DFT results

HISS predicts that O vacancy near the amorphous Al₂O₃/amorphous InGa₃Zn₂O₈ interface (0.7 Å into the amorphous Al2O3 from interface 1, total charge 0, reaction: the O vacancy + H2 → 2 H on its cations) (remark: one path at one site in one model; not checked against measurements) has a transition-state energy relative to the isolated neutral site and gas-phase H₂ of 1.40 eV and a final-state energy on the reaction path, measured from the unreacted neutral site and isolated H₂ of -0.97 eV.

r2SCAN on r2SCAN+rVV10 geometries gives a Si atom (in Cl2Si; bonded to 2 Cl, and to 2 Si of the surface) of reacted SiCl2 (inserted into a surface Si-Si bond) on Si(100)-(2×1), with one H on each dimer atom (coverage 0.85 per nm²) (remark: other products may be lower) a net Bader charge of the silicon atom in the ground state of 0.97 e, a Bader charge of Si with the core hole (hole charge included) of 0.27 e and an increase in the adsorbate's Bader electron population with the core hole (an overestimate of the charge transfer) of 1.09.